We ran r²SCAN on a Ga atom (bonded to 4 O; to 5 O without the defect; 3.62 Å from the defect) at interstitial H (charge -1; as H on metal; nearest metals Ga at 1.6 Å, Ga at 1.8 Å, Ga at 3.3 Å, Ga at 3.3 Å and Ga at 3.4 Å) in amorphous Ga2O3 (remark: such values missed their lab check; a learned potential made the glass; usually not the lowest form at this charge) and found that its quadrupole coupling C_Q of ⁷¹Ga is -24.2 MHz and its field-gradient asymmetry η is 0.69.